Simulation summary

formula & symmetry & method & remark & result \\
\hline
Zr4Fe5Al & P4/mmm & r2SCAN with spin–orbit coupling & - & MAE density 0.13 MJ/m³; magneto-crystalline anisotropy energy E$_{MCA}$ 0.026 meV per magnetic atom \\
Pd$_{3}$S (001) on La$_{2}$Hf$_{2}$O$_{7}$ (110) & - & r2SCAN+rVV10 & this method failed a lab check: work of separation & W$_{sep}$ 0.71 J/m^2 \\